* Cu$_{2}$GaO$_{4}$ (I4$_{1}$/amd), neutral Va$_\text{O}$: r²SCAN total magnetic moment change ΔM upon vacancy formation -2 Bohr magnetons
* FeRh$_{3}$ (Pm$\bar{3}$m), neutral Va$_\text{Fe}$: r²SCAN total magnetic moment change ΔM upon vacancy formation 4.19 Bohr magnetons
* OsAsSe (P2$_{1}$/c), neutral Va$_\text{As}$: r2SCAN+rVV10 total magnetic moment change ΔM upon vacancy formation 0.98 Bohr magnetons
* BaLa2ZnO5 (I4/mcm), neutral Zn vacancy: r²SCAN total magnetic moment change ΔM upon vacancy formation 2 Bohr magnetons
* Ag$_{2}$TeO$_{4}$ (Fd$\bar{3}$m), neutral Va$_\text{O}$: r²SCAN total magnetic moment change ΔM upon vacancy formation 0.00 Bohr magnetons
* LiNbO2 (P63/mmc), neutral Nb vacancy: r²SCAN total magnetic moment change ΔM upon vacancy formation 1 Bohr magnetons
* Sr2CoRuO6 (C2/m), neutral O vacancy: r²SCAN total magnetic moment change ΔM upon vacancy formation 1.97 Bohr magnetons
* Mg$_{3}$VS$_{4}$ (P$\bar{3}$m1), neutral Va$_\text{V}$: r2SCAN+rVV10 total magnetic moment change ΔM upon vacancy formation -4.45 Bohr magnetons
* Na$_{2}$Ba$_{7}$Si$_{2}$S$_{7}$ (P31m), neutral Va$_\text{S}$: r²SCAN total magnetic moment change ΔM upon vacancy formation 0.02 Bohr magnetons
* Hf$_{3}$Al$_{3}$C (Fd$\bar{3}$m), neutral Va$_\text{Al}$: r²SCAN total magnetic moment change ΔM upon vacancy formation 0.00 Bohr magnetons
* Ca$_{2}$AlNbO$_{6}$ (P2$_{1}$/c), neutral Va$_\text{O}$: HSE06 total magnetic moment change ΔM upon vacancy formation 0.00 Bohr magnetons
* Mg$_{2}$HfV$_{2}$O$_{6}$ (Pnma), neutral Va$_\text{V}$: r2SCAN+U total magnetic moment change ΔM upon vacancy formation 1 Bohr magnetons
* CaSn$_{2}$Te$_{3}$ (P$\bar{3}$m1), neutral Va$_\text{Ca}$: r²SCAN total magnetic moment change ΔM upon vacancy formation 0.00 Bohr magnetons
* GaAsO$_{4}$ (P2$_{1}$/c), neutral Va$_\text{O}$: r²SCAN total magnetic moment change ΔM upon vacancy formation 0.00 Bohr magnetons
* NaMgAl₁₃Te₂₀ (P1, triclinic), neutral Al-site vacancy: r2SCAN+rVV10 (remark: unsure) total magnetic moment change ΔM upon vacancy formation 0.00 Bohr magnetons
* TaPd$_{2}$Cu (I4/mmm), neutral Va$_\text{Cu}$: r²SCAN total magnetic moment change ΔM upon vacancy formation 0.00 Bohr magnetons
* NiPa$_{2}$O$_{6}$ (P321), neutral Va$_\text{O}$: r2SCAN+U total magnetic moment change ΔM upon vacancy formation 0.00 Bohr magnetons
* Fe6GaAl (Cmmm), neutral Fe vacancy: r²SCAN total magnetic moment change ΔM upon vacancy formation -1.65 Bohr magnetons
* MnV$_{2}$Se$_{3}$ (P6$_{3}$/mmc), neutral Va$_\text{Mn}$: r²SCAN total magnetic moment change ΔM upon vacancy formation 4.43 Bohr magnetons
* Sb$_{8}$O$_{11}$ (Cm), neutral Va$_\text{Sb}$: r2SCAN+rVV10 total magnetic moment change ΔM upon vacancy formation 1 Bohr magnetons
* Hf$_{3}$Pd$_{2}$CuInSn$_{2}$ (P3m1), neutral Va$_\text{Cu}$: r²SCAN total magnetic moment change ΔM upon vacancy formation 0.00 Bohr magnetons
* TiNb3N6 (P21/m), neutral N vacancy: r²SCAN total magnetic moment change ΔM upon vacancy formation 0.00 Bohr magnetons
* Na2Ba3HgPo2Te2 (R-3m), neutral Po vacancy: r2SCAN+rVV10 total magnetic moment change ΔM upon vacancy formation 0.00 Bohr magnetons
* monoclinic La$_{2}$Ti$_{2}$O$_{7}$, neutral Va$_\text{O}$: r²SCAN total magnetic moment change ΔM upon vacancy formation 0.00 Bohr magnetons
* CaHfN$_{2}$ (Fd$\bar{3}$m), neutral Va$_\text{N}$: r²SCAN total magnetic moment change ΔM upon vacancy formation 0.00 Bohr magnetons
* FeNiAl$_{2}$ (Fm$\bar{3}$m), neutral Va$_\text{Fe}$: r²SCAN total magnetic moment change ΔM upon vacancy formation 1.48 Bohr magnetons
* Tc$_{6}$CoIr$_{3}$ (P2$_{1}$/m), neutral Va$_\text{Co}$: r²SCAN total magnetic moment change ΔM upon vacancy formation 0.58 Bohr magnetons
* NaCa3ZnAsSe3 (P4/nmm), neutral Se vacancy: r2SCAN+rVV10 total magnetic moment change ΔM upon vacancy formation 0.00 Bohr magnetons
* Sr21B6N20 (P1), neutral N vacancy: r²SCAN total magnetic moment change ΔM upon vacancy formation 1 Bohr magnetons
* Li7Zn8N8 (F-43m), neutral N vacancy: r²SCAN total magnetic moment change ΔM upon vacancy formation 0.00 Bohr magnetons
* Ba6Sr3In2As6Te3 (Aem2), neutral Te vacancy: r2SCAN+rVV10 total magnetic moment change ΔM upon vacancy formation 1 Bohr magnetons
* Lu$_{2}$ZrN$_{2}$ (P$\bar{3}$m1), neutral Va$_\text{N}$: r2SCAN+rVV10 total magnetic moment change ΔM upon vacancy formation 1.12 Bohr magnetons